Simulation summary

Crystal & Space group & Functional & net spin moment [μ_B/atom] \\
\hline
CsHgPd$_{2}$F$_{8}$ & P$\bar{1}$, #2 & DFT-r2SCAN & 0.08 \\